DFT results

* Fr$_4$HgAsP (space group P2$_1$/m, No. 11): r²SCAN+D4+SOC (remark: doubtful: it includes the strain energy of another functional's geometry) energy of mixing ΔE$_{mix}$ (reference states: Fr$_4$HgP$_2$ and Fr$_4$HgAs$_2$, both in space group R-3m) 0.344 meV/atom